Computed values

DFT-r2SCAN run on amorphous Ta0.9La0.1O2.4 on Si (remark: a learned potential made the glass; this method failed its lab check) finished: insulator density = 7.070 g cm⁻³, relative permittivity of the insulating film at optical frequencies = 4.065
DFT-r2SCAN run on amorphous Y0.7Ta0.3O1.31N0.33/1L-MoS2 (remark: a learned potential made the glass; this method failed its lab check) finished: insulator density = 6.210 g cm⁻³, relative permittivity of the insulating film at optical frequencies = 4.435
DFT-r2SCAN run on amorphous La0.9Ba0.1O1.45/4H-SiC (remark: a learned potential made the glass) finished: insulator density = 5.847 g cm⁻³, relative permittivity of the insulating film at optical frequencies = 4.085
DFT-r2SCAN run on amorphous Be0.9Ca0.1O1 on 4H-SiC (remark: a learned potential made the glass) finished: insulator density = 2.391 g cm⁻³, relative permittivity of the insulating film at optical frequencies = 2.646
DFT-r2SCAN run on amorphous Er2Si2O7 on 4H-SiC (remark: a learned potential made the glass) finished: insulator density = 5.603 g cm⁻³, relative permittivity of the insulating film at optical frequencies = 2.961
DFT-r2SCAN run on amorphous Mg0.9Sc0.1O1.05/4H-SiC (remark: a learned potential made the glass) finished: insulator density = 2.980 g cm⁻³, relative permittivity of the insulating film at optical frequencies = 3.023
DFT-r2SCAN run on amorphous La0.7B0.3O1.09N0.27/4H-SiC (remark: a learned potential made the glass) finished: insulator density = 5.393 g cm⁻³, relative permittivity of the insulating film at optical frequencies = 4.096
DFT-r2SCAN run on amorphous Zr0.6Nb0.4O2.2/GaN (remark: a learned potential made the glass) finished: insulator density = 4.490 g cm⁻³, relative permittivity of the insulating film at optical frequencies = 4.114
DFT-r2SCAN run on amorphous Ti0.8Nb0.2O2.1 on GaN (remark: a learned potential made the glass) finished: insulator density = 3.519 g cm⁻³, relative permittivity of the insulating film at optical frequencies = 4.627
DFT-r2SCAN run on amorphous Ga0.6Y0.4O1.5/GaN (remark: a learned potential made the glass) finished: insulator density = 4.951 g cm⁻³, relative permittivity of the insulating film at optical frequencies = 3.507
DFT-r2SCAN run on amorphous Al0.5B0.5O0.33N0.78/GaN (remark: a learned potential made the glass) finished: insulator density = 2.506 g cm⁻³, relative permittivity of the insulating film at optical frequencies = 3.417
DFT-r2SCAN run on amorphous GaN0.14O1.29/1L-MoTe2 (remark: a learned potential made the glass; this method failed its lab check) finished: insulator density = 5.039 g cm⁻³, relative permittivity of the insulating film at optical frequencies = 3.616
DFT-r2SCAN run on amorphous Hf0.5Sc0.5O1.5N0.17/1L-MoTe2 (remark: a learned potential made the glass; this method failed its lab check) finished: insulator density = 6.571 g cm⁻³, relative permittivity of the insulating film at optical frequencies = 4.363
DFT-r2SCAN run on amorphous La0.6Al0.4O1.5/GaAs (remark: a learned potential made the glass; this method failed its lab check) finished: insulator density = 5.110 g cm⁻³, relative permittivity of the insulating film at optical frequencies = 3.589
DFT-r2SCAN run on amorphous Ba0.6Si0.4O1.2N0.13/GaSb (remark: a learned potential made the glass; this method failed its lab check) finished: insulator density = 4.476 g cm⁻³, relative permittivity of the insulating film at optical frequencies = 3.042
DFT-r2SCAN run on amorphous La0.9Ga0.1O1.5/GaN (remark: a learned potential made the glass) finished: insulator density = 5.923 g cm⁻³, relative permittivity of the insulating film at optical frequencies = 4.072
DFT-r2SCAN run on amorphous Sm0.9Sc0.1O1.5/4H-SiC (remark: a learned potential made the glass) finished: insulator density = 6.711 g cm⁻³, relative permittivity of the insulating film at optical frequencies = 3.983
DFT-r2SCAN run on amorphous Si0.7In0.3O1.85 on monolayer MoS2 (remark: a learned potential made the glass; this method failed its lab check) finished: insulator density = 3.319 g cm⁻³, relative permittivity of the insulating film at optical frequencies = 2.547
DFT-r2SCAN run on amorphous Si0.8Zn0.2O1.8 on monolayer WSe2 (remark: a learned potential made the glass; this method failed its lab check) finished: insulator density = 2.580 g cm⁻³, relative permittivity of the insulating film at optical frequencies = 2.263
DFT-r2SCAN run on amorphous Al0.5B0.5O0.91N0.39 on GaN (remark: a learned potential made the glass) finished: insulator density = 2.321 g cm⁻³, relative permittivity of the insulating film at optical frequencies = 2.659
DFT-r2SCAN run on amorphous Sn0.9Hf0.1O1.22N0.52/GaN (remark: a learned potential made the glass) finished: insulator density = 6.397 g cm⁻³
DFT-r2SCAN run on amorphous MgO/1L-MoTe2 (remark: a learned potential made the glass; this method failed its lab check) finished: insulator density = 2.906 g cm⁻³, relative permittivity of the insulating film at optical frequencies = 2.899
DFT-r2SCAN run on amorphous Be0.7Si0.3O1.3/GaN (remark: a learned potential made the glass) finished: insulator density = 2.296 g cm⁻³, relative permittivity of the insulating film at optical frequencies = 2.392
DFT-r2SCAN run on amorphous Mg0.9Al0.1O1.05/GaN (remark: a learned potential made the glass) finished: insulator density = 2.874 g cm⁻³, relative permittivity of the insulating film at optical frequencies = 2.842
DFT-r2SCAN run on amorphous Sc0.6Mg0.4O1.3/GaN (remark: a learned potential made the glass) finished: insulator density = 3.403 g cm⁻³, relative permittivity of the insulating film at optical frequencies = 3.700